monoclinic Ga2O3, phosphorus at the gallium position, Ga lattice site with tetrahedral coordination, defect charge +2, mean over crystal directions, ignoring scattering by mobile carriers by HSE06 (partly with r2SCAN force constants) + T-matrix and Boltzmann transport (remark: the same calculation in r2SCAN missed its lab check on dopants that give free carriers; the defect's scattering is probably a little low) → defect concentration giving ΔκL/κL,0 = −10% at 300 K 5.4e+19 cm^-3, defect concentration giving ΔκL/κL,0 = −50% at 300 K 9.5e+20 cm^-3
alpha-Al2O3 (space group R-3c), interstitial H, charge +1, no free-carrier scattering, averaged over directions by HSE06 (partly with r2SCAN force constants) + T-matrix and Boltzmann transport (remark: the same calculation in r2SCAN missed its lab check on dopants that give free carriers; the defect's scattering is probably a little low) → defect concentration giving ΔκL/κL,0 = −10% at 300 K 1.4e+20 cm^-3
4H-SiC, selenium at the carbon position, polytype 4H, site C_h, defect charge q = 0, directional avg. by HSE06 (partly with r2SCAN force constants) + T-matrix and Boltzmann transport (remark: the same calculation in r2SCAN missed its lab check; from a small supercell, whose images affect the defect strongly) → defect concentration giving ΔκL/κL,0 = −10% at 300 K 1.9e+18 cm^-3, defect concentration giving ΔκL/κL,0 = −50% at 300 K 4.1e+19 cm^-3
C (space group Fd-3m), H on C's site, charge +1, H relaxed off the site, no free-carrier scattering by PBEsol (partly with r2SCAN force constants) + T-matrix and Boltzmann transport (remark: the same calculation in r2SCAN missed its lab check on dopants that give free carriers; from a small supercell, whose images affect the defect strongly) → defect concentration giving ΔκL/κL,0 = −10% at 300 K 2e+18 cm^-3, defect concentration giving ΔκL/κL,0 = −50% at 300 K 2.7e+19 cm^-3